Computed values

Compound; System; Functional; Net Bader charge on the adsorbate [e]; Vacuum level shift on adsorption [eV]
RuCp2 adsorbed on bare monoclinic HfO2(-111); undissociated, 0.76 molecules/nm²; r²SCAN+rVV10; 0.04; -0.64